Simulation summary

chalcopyrite AgInS2 [I-42d], -1.5% uniaxial strain along [110], other dimensions held | DFT (PBEsol) | strain energy 1.834 meV atom⁻¹ | stress along the uniaxial loading direction (positive for tension) -1.398 GPa
trigonal Al4CuNi [P3m1], (10-10) biaxial strain, ε = -1% | DFT (PBEsol) (remark: doubtful) | strain energy 1.807 meV atom⁻¹
trigonal AuPt2Sr6 [P-31m], (0001) biaxial strain, ε = -1.2% | DFT (PBEsol) | strain energy 1.544 meV atom⁻¹ | direction-averaged in-plane stress σip (positive for tension) -0.567 GPa
orthorhombic CaZrO3 [Pnma], +1.6% biaxial strain in the (010) plane | DFT (PBEsol) | strain energy 6.747 meV atom⁻¹ | direction-averaged in-plane stress σip (positive for tension) 5.291 GPa